First-principles data

* Ti diffusion along the Σ11 (332)[1-10] symmetric tilt grain boundary in fcc Al: PBEsol (remark: the same calculation in r2SCAN missed its lab check; may depend on the cell's width) migration energy of the Ti interstitial or interstitialcy along [11̄0] 0.94 eV